First-principles data

HSE06 hybrid DFT run on C12H11ClN4O2Pd (C2/m, #12) finished: calculated smallest direct gap = 2.38 eV, calculated electronic band gap Eg with SOC included = 2.37 eV
HSE06 hybrid DFT run on Ca3AlN3 (Cmce) finished: calculated smallest direct gap = 3.37 eV, calculated electronic band gap Eg with SOC included = 3.31 eV
HSE06 hybrid DFT run on Ba2GeAs2 (P2_1/c, #14) finished: calculated smallest direct gap = 1.17 eV, calculated electronic band gap Eg with SOC included = 0.91 eV
HSE06 hybrid DFT run on PaCs3Te8 (I-42m, #121) finished: calculated smallest direct gap = 1.62 eV, calculated electronic band gap Eg with SOC included = 1.47 eV, calculated minimum direct band gap with spin-orbit coupling = 1.50 eV
HSE06 hybrid DFT run on TiCrGeO6 (P4_2nm, #102) finished: calculated smallest direct gap = 2.06 eV
HSE06 hybrid DFT run on TiMg6O8 (Fm-3m, #225) finished: calculated smallest direct gap = 5.51 eV, calculated electronic band gap Eg with SOC included = 5.47 eV
HSE06 hybrid DFT run on C16H20CaO12P2 (P-1, #2) finished: calculated smallest direct gap = 4.25 eV, calculated electronic band gap Eg with SOC included = 4.25 eV
r2SCAN+rVV10 run on C11H9F2NO3 (P2_1, #4) finished: calculated smallest direct gap = 4.75 eV
HSE06 hybrid DFT run on NaClF2 (P63/mmc) finished: calculated smallest direct gap = 4.20 eV, calculated electronic band gap Eg with SOC included = 4.16 eV
HSE06 hybrid DFT run on InGd3S6 (Pnnm, #58) finished: calculated smallest direct gap = 1.83 eV
HSE06 hybrid DFT run on InAuBa2O4 (P4/mmm, #123) finished: calculated smallest direct gap = 3.21 eV, calculated electronic band gap Eg with SOC included = 2.74 eV, calculated minimum direct band gap with spin-orbit coupling = 3.11 eV
GW (G0W0@r2SCAN) run on InSbS (C2/m, #12) finished: calculated smallest direct gap = 2.08 eV, QP weight at the VBM = 0.77, quasiparticle residue at the bottom of the conduction band = 0.79, calculated electronic band gap Eg with SOC included = 1.59 eV, calculated minimum direct band gap with spin-orbit coupling = 1.95 eV
HSE06 hybrid DFT run on GdLiRb2I6 (Fm-3m, #225) finished: calculated smallest direct gap = 3.77 eV, calculated electronic band gap Eg with SOC included = 3.41 eV
GW (G0W0@r2SCAN) run on arsenic pentoxide (P4_12_12, #92) finished: calculated smallest direct gap = 4.63 eV, QP weight at the VBM = 0.78, quasiparticle residue at the bottom of the conduction band = 0.82, calculated electronic band gap Eg with SOC included = 4.63 eV, calculated minimum direct band gap with spin-orbit coupling = 4.63 eV
HSE06 hybrid DFT run on beta-mercury tetraborate finished: calculated smallest direct gap = 3.71 eV, calculated electronic band gap Eg with SOC included = 3.53 eV, calculated minimum direct band gap with spin-orbit coupling = 3.67 eV
HSE06 hybrid DFT run on Fr2PtO2 (I4/mmm) finished: calculated smallest direct gap = 2.94 eV
HSE06 hybrid DFT run on ScGe2TaO8 (I-4m2) finished: calculated smallest direct gap = 5.97 eV, calculated electronic band gap Eg with SOC included = 5.56 eV, calculated minimum direct band gap with spin-orbit coupling = 5.86 eV
HSE06 hybrid DFT run on AuAgBr2 (C2/m, #12) finished: calculated smallest direct gap = 2.95 eV, calculated electronic band gap Eg with SOC included = 2.61 eV, calculated minimum direct band gap with spin-orbit coupling = 2.81 eV
GW (G0W0@r2SCAN) run on Zr2Sr3O7 (I4/mmm, #139) finished: calculated smallest direct gap = 5.74 eV, QP weight at the VBM = 0.76, quasiparticle residue at the bottom of the conduction band = 0.83, calculated electronic band gap Eg with SOC included = 5.43 eV, calculated minimum direct band gap with spin-orbit coupling = 5.73 eV
HSE06 hybrid DFT run on monoclinic silicon pyrophosphate (P2_1/c, #14) finished: calculated smallest direct gap = 8.46 eV, calculated electronic band gap Eg with SOC included = 8.25 eV
HSE06 hybrid DFT run on Rb2UZrO6 (Fm-3m) finished: calculated smallest direct gap = 3.77 eV, calculated electronic band gap Eg with SOC included = 3.45 eV, calculated minimum direct band gap with spin-orbit coupling = 3.52 eV
HSE06 hybrid DFT run on MgSbSe2Br (C2/m) finished: calculated smallest direct gap = 2.37 eV, calculated electronic band gap Eg with SOC included = 2.16 eV, calculated minimum direct band gap with spin-orbit coupling = 2.27 eV
HSE06 hybrid DFT run on Pu2H3Cl (P-3m1) finished: calculated smallest direct gap = 1.11 eV
HSE06 hybrid DFT run on C13H18ClNO2S (P-1, #2) finished: calculated smallest direct gap = 5.19 eV, calculated electronic band gap Eg with SOC included = 5.15 eV